With PBEsol+D3(BJ), we obtain for neutral antisite phosphorus on the aluminum sublattice in In$_2$AlP$_3$ [P3m1] (24 atoms per supercell, pure elements as reference) (remark: doubtful: it includes the strain energy of another functional's geometry) a defect formation enthalpy ΔH$_f$ of 2.52 eV.

Calculations on neutral antisite silicon on the nitrogen sublattice in willemite-II trisilicon tetranitride (Si-rich case, periodic cell with 28 atoms) with GGA-PBE yield a defect formation enthalpy ΔH$_f$ of 5.75 eV.

With GGA-PBEsol, we obtain for a neutral Mo-on-Pt antisite in PtMoO4 [Cmmm] (24-atom cell, from the pure elements) a defect formation enthalpy ΔH$_f$ of -3.48 eV.

Calculations on a neutral sulfur monovacancy in ordered CdS$_{0.5}$Se$_{0.5}$ [R$\bar{3}$m] (28 atoms per supercell, pure elements as reference) with LDA (remark: doubtful: it includes the strain energy of another functional's geometry) yield a defect formation enthalpy ΔH$_f$ of 2.15 eV.